DFT results

According to r2SCAN ΔSCF on r2SCAN+rVV10 geometries, a surface N atom (bonded to 3 Al, and to Hf of the adsorbate; 1.8 Å below the adsorbate-free surface's top heavy atom) beside the adsorbed product of the step N-H* + N-Hf(NH2)3* → (N)2Hf(NH2)2* + NH3 (earlier: HfCl4 binds at N-H and loses Cl as HCl, then NH3 replaces the grafted group's Cl with NH2, releasing HCl (three times)) on AlN(10-10) with one NH2 on each surface Al atom and one H on each surface N atom (coverage 1.08 × 10¹⁴ cm⁻²) (remark: its lab check passed, but had no case like this; the product may have lower forms) has a core-level N 1s binding energy (from the vacuum level of the adsorbate-free surface, calibrated to one measured line) of 400.58 eV, a core-level N 1s binding-energy shift (relative to the substrate's own line) of -0.29 eV, an initial-state part of the N 1s shift (relative to the substrate's own line) of -0.28 eV and a final-state (screening) part of the N 1s shift (relative to the substrate's own line) of -0.01 eV.
According to DFT-PBEsol, HfO2 with the tetragonal P42/nmc structure (εxx = εyy = +2% referred to the polar phase's (101) plane, this phase's own lowest-energy orientation) (remark: the same calculation in r2SCAN+rVV10 missed its lab check; the tetragonal cell is distorted, and is tetragonal only on average) has an energy relative to the polar Pca21 film of 50.9 meV per formula unit.
According to optB88-vdW//rev-vdW-DF2, dissociation of adsorbed AlH2(N(CH3)3) into adsorbed AlH(N(CH3)3) and an adsorbed H atom on the (111) surface of Ir (remark: the same calculation in rev-vdW-DF2 missed its lab check) has an activation barrier from the adsorbed reactant of 0.15 eV.
At the HSE06 on r2SCAN geometries level, a Ga atom (bonded to 4 O; 2.86 Å from the defect) at interstitial H (charge +1; as a hydroxyl; nearest metals Ga at 2.4 Å, In at 2.6 Å, Ga at 2.8 Å, Ga at 2.9 Å and Zn at 3.0 Å) in InGaZnO4 (amorphous) (remark: such values missed their lab check; a learned potential made the glass; includes a lasting rearrangement of the glass) shows a quadrupole coupling C_Q of ⁷¹Ga of 25.2 MHz.
At the HSE06 on r2SCAN geometries (VASP) level, Sc on Ga's site at the coherent twin boundary on (111) in GaAs [F-43m] (a rotation twin, charge 0) (remark: not checked against measurements) shows a segregation energy (on the site nearest the fault plane, negative if bound) of -0.053 eV and a segregation energy (on the lowest site near the fault, negative if bound) of -0.058 eV.
At the r2SCAN+rVV10 level, the reaction SiH3(g) + H* → SiH4(g) (abstraction by a radical) at a surface Ge atom next to Ge on hydrogen-passivated silicon (001) surface with 2×1 periodicity (surface supercell of 2.36 nm²) (remark: this method missed its lab check on barriers) shows an activation barrier (from the adsorbed state) of 0.17 eV, a transition-state energy (relative to the separated reactants) of -0.03 eV, a reverse barrier (from the adsorbed products) of 0.96 eV and an overall barrier (largest rise from any state to a later one, desorption included) of 0.22 eV.
According to ωB97M-V/C-PCM//B3LYP-D4 with no outer waters and a literature proton hydration energy, the aqueous equilibrium [CdF(H2O)5]⁺ ⇌ [CdF(OH)(H2O)3] + H2O + H⁺ (remark: the same calculation in ωB97M-V/SMD missed its lab check; a structure keeps a stray imaginary mode) has a pKa at 25 °C of 9.8.
According to transition-state theory on CCSD(T)//PBE0-D3(BJ), the gas-phase reaction Sn(vinyl)4 → SnH(vinyl)3 + C2H2 (remark: not checked against measurements) has a log10 of the high-pressure rate constant in s⁻¹ (200 °C) of -24.1, a log10 of the high-pressure rate constant in s⁻¹ (300 °C) of -17.5 and a log10 of the high-pressure rate constant in s⁻¹ (400 °C) of -12.9.
According to PBEsol on r2SCAN+rVV10 geometries, an isolated slab with 6 metal-atom layers built from bulk ferroelectric Pca21 ZrO2 in the (001) orientation (c-axis polarization, per 27 Å² cell: 1 extra F⁻ on the positive side, 1 F in place of O on the negative side) (remark: not checked against measurements; rough, as the bare film leaves this phase) has an energy change from the bare film (per pair of charges put on the faces, taking up HF and giving off H2O, negative if favorable) of -1.994 eV.
At the r2SCAN-D4//ωB97X-D3(BJ) level, gas-phase dissociative attachment (e + IrF(NH2) → NH2 + IrF⁻) (remark: not checked against measurements; a ground state's spin is unsure) shows a thermochemical threshold energy at 0 K of 2.02 eV.
At the transition-state theory on rev-vdW-DF2//r2SCAN+rVV10 level, the reaction MoO2Cl2 → MoO2Cl2* (between the inhibitors) at a full inhibitor layer of benzotriazole (bound by benzotriazole → C6H4N3* + ½ H2; 5.0 per nm²), less one molecule per cell, on clean TiN (100) facet (10 Pa gas pressure, 1.78 nm² cell) (remark: not checked against measurements; from a constrained structure, not a true saddle; its electronic state is in doubt; the top may be a constrained point on the way into the layer; with estimated vibrations) shows a Arrhenius activation energy of the reaction from the adsorbed state (400 °C) of 1.20 eV and a log10 of the rate constant of the reaction from the adsorbed state in s⁻¹ (400 °C) of 1.9.
At the scalar-relativistic ωB97M-V level, an isolated Cu⁰–Re⁰ atom pair (pair energy minus the sum of the isolated-atom energies, lowest state found) (remark: not checked against measurements) shows an interaction energy (0.8 Å apart) of 421.6 eV and an interaction energy (0.9 Å apart) of 248.2 eV.